With r2SCAN with HSE06 band edges, we obtain for Zr_La in La2SiO5 (#15) (8f site, fractional coordinates 0.15, 0.12, 0.83) a unpaired electrons (charge -1) of 2.

Calculations on H vacancy in MgSO4·H2O (C2/c) with r2SCAN with HSE06 band edges yield a unpaired electrons (charge +1) of 0.00.

Calculations on H_i in LiTlNd2Mo4O16 (#15) with r2SCAN with HSE06 band edges yield a unpaired electrons (charge -1) of 2.

Calculations on Sn_i in CdSnP2 chalcopyrite with r2SCAN+rVV10 with HSE06 band edges (remark: further charges may be stable) yield a unpaired electrons (charge +4) of 0.00.

With r2SCAN with HSE06 band edges, we obtain for O vacancy in LiInMo3O8 (P3m1) (site 3d at 0.16 0.84 0.78) a unpaired electrons (charge -2) of 2.

Calculations on Zr_Y in YB3O6 (#72) with r2SCAN with HSE06 band edges yield a unpaired electrons (charge -1) of 2.

Calculations on B_i in calcite-type ScBO3 with r2SCAN with HSE06 band edges yield a unpaired electrons (charge +3) of 0.00, a unpaired electrons (charge +1) of 0.00 and a unpaired electrons (charge -1) of 0.00.

With r2SCAN with HSE06 band edges, we obtain for Mg_Cu in Cu3NbSe2S2 (#35) (multiplicity 4, Wyckoff letter c, fractional position 0.25, 0.25, 0.48) (remark: further charges may be stable) a unpaired electrons (charge -1) of 2.

Calculations on interstitial B in Tl3BSe3 (P21/m) with r2SCAN+rVV10 with HSE06 band edges (remark: further charges may be stable) yield a unpaired electrons (charge +3) of 0.00.

Calculations on Se_i in bytízite (Cu3SbSe3) with r2SCAN with HSE06 band edges yield a unpaired electrons (charge 0) of 0.00, a unpaired electrons (charge -1) of 1 and a unpaired electrons (charge -2) of 0.00.

Calculations on O_F in cuspidine (Ca4Si2O7F2) (reduced coordinates (0.43, 0.51, 0.6), position 4e) with r2SCAN with HSE06 band edges yield a unpaired electrons (charge +1) of 0.00, a unpaired electrons (charge 0) of 1 and a unpaired electrons (charge -1) of 0.00.

Calculations on Nb_i in rhombohedral LiNbO3 (#161) with r2SCAN with HSE06 band edges yield a unpaired electrons (charge +1) of 0.00.

Calculations on v_V in TaVO5 (#14) (reduced coordinates (0.15, 0.74, 0.56), position 4e) with r2SCAN with HSE06 band edges yield a unpaired electrons (charge +3) of 2.

With r2SCAN with HSE06 band edges, we obtain for B_i in CaB4S7 (#31) (remark: further charges may be stable) a unpaired electrons (charge -3) of 0.00.

Calculations on N_O in Cd3ZnO4 (#31) (Wyckoff site 4b, x = 0.23, y = 0.68, z = 0.6) with r2SCAN with HSE06 band edges yield a unpaired electrons (charge 0) of 1.

With r2SCAN+rVV10 with HSE06 band edges, we obtain for interstitial Cu in WO(P2O7) (C2/m) (remark: further charges may be stable) a unpaired electrons (charge +3) of 2.